formula  theory  transition-state Zr–O bond length for the bond being broken [Å]  magnitude of the imaginary vibrational wavenumber at the saddle point, slab kept rigid [cm^-1]  net Bader charge of the adsorbate at the transition state [e]  ΔE_ZPE‡ for the forward reaction [eV]
reaction Zr(CH3O)* → Zr* + CH3O* on Al-terminated D023-ZrAl3(110)  rev-vdW-DF2  3.07  161  -0.29  -0.02